SrIn$_2$O$_4$ [Fd$\bar{3}$m, no. 227], nitrogen substitutional on oxygen, 1 of 16 replaced by MACE-MPA-0 (machine-learned potential) -> substitution energy 4.46 eV
L12 PdCu$_3$ [Pm$\bar{3}$m, no. 221], silver substitutional on palladium, 1 of 8 replaced by r²SCAN -> substitution energy 0.65 eV
benitoite-type BaSi$_4$O$_9$, bismuth substitutional on silicon (6-fold site), 1 of 8 replaced by r²SCAN (remark: doubtful: two programs disagree under PBEsol) -> substitution energy 6.77 eV
BiBO$_3$ [P2$_1$/c, no. 14], arsenic substitutional on bismuth, 1 of 8 replaced by r2SCAN+D3(BJ)-ATM (remark: doubtful: the cell isn't fully relaxed) -> substitution energy 0.97 eV
Ti$_2$Ag [I4/mmm, no. 139], gold substitutional on titanium, 1 of 18 replaced by GGA-PBEsol -> substitution energy -0.22 eV
ilmenite MgTiO$_3$, ruthenium substitutional on magnesium, 1 of 8 replaced by r2SCAN+D3(BJ) -> substitution energy 5.58 eV
Cu$_2$HfAs$_2$ [P$\bar{3}$m1, no. 164], silicon substitutional on arsenic, 1 of 18 replaced by PET-OMat-S (machine-learned potential) -> substitution energy 0.40 eV
CaAgF4 [I4/mcm], Br substituting for F, 1 in 16 by AM05 (remark: doubtful: it includes the strain energy of another functional's geometry) -> substitution energy 2.78 eV
SrZn$_5$ [P6/mmm, no. 191], indium substitutional on zinc (6-fold site), 1 of 30 replaced by r2SCAN+SOC -> substitution energy 0.21 eV
Hf$_5$Ti$_2$C$_7$ [P$\bar{1}$, no. 2], tantalum substitutional on hafnium (site 3 of 3), 1 of 10 replaced by optB88-vdW (remark: doubtful: it includes the strain energy of another functional's geometry) -> substitution energy 0.31 eV
A15 Nb$_3$Ge, tantalum substitutional on germanium, 1 of 8 replaced by r²SCAN -> substitution energy 0.55 eV
ScSbO4 [C2/c], Se substituting for O (next to 2 Sb and 1 Sc), 1 in 16 by HSE -> substitution energy 4.75 eV
In5GaN6 [P2], Zn substituting for In (site 2 of 3), 1 in 10 by vdW-DF (remark: doubtful: it includes the strain energy of another functional's geometry) -> substitution energy 0.84 eV
Mg$_2$GaAl$_3$O$_8$ [R3m, no. 160], fluorine substitutional on oxygen (next to 3 Al and 1 Mg), 1 of 32 replaced by r²SCAN -> substitution energy 1.94 eV
Ta$_4$FeCu [P4/mcc, no. 124], chromium substitutional on iron, 1 of 4 replaced by WC (remark: doubtful: it includes the strain energy of another functional's geometry) -> substitution energy 0.91 eV
AlBP$_2$ [Pmn2$_1$, no. 31], indium substitutional on aluminum, 1 of 8 replaced by PET-OMat-S (machine-learned potential) -> substitution energy 1.32 eV
hexagonal perovskite Ba$_5$Nb$_4$O$_{15}$, indium substitutional on niobium (3-fold site), 1 of 4 replaced by LDA (remark: doubtful: it includes the strain energy of another functional's geometry) -> substitution energy 9.29 eV
TaSe2 [P-6m2], V substituting for Ta (site 1 of 3), 1 in 12 by r²SCAN (remark: doubtful: it includes the strain energy of another functional's geometry) -> substitution energy -0.26 eV
CaYAuGe [F-43m], Si substituting for Ge, 1 in 8 by r²SCAN -> substitution energy 0.48 eV
MnBi$_2$S$_4$ [P$\bar{1}$, no. 2], iron substitutional on manganese (site 2 of 2), 1 of 4 replaced by MACE-MPA-0 (machine-learned potential) (remark: not the ground state) -> substitution energy 1.22 eV
W$_3$O$_8$ [P2/c, no. 13], niobium substitutional on tungsten (site 1 of 2), 1 of 12 replaced by r2SCAN+D3(BJ)-ATM -> substitution energy -2.54 eV
CV$_2$ [P$\bar{3}$m1, no. 164], indium substitutional on vanadium, 1 of 18 replaced by rev-vdW-DF2 (remark: doubtful: it includes the strain energy of another functional's geometry) -> substitution energy 3.31 eV
In$_4$NP$_2$As [P1, no. 1], ruthenium substitutional on indium (site 3 of 4), 1 of 16 replaced by r2SCAN+rVV10 -> substitution energy 2.32 eV
ZrS3 [P21/m], Sn substituting for Zr, 1 in 8 by r2SCAN+D3(BJ)-ATM -> substitution energy 5.12 eV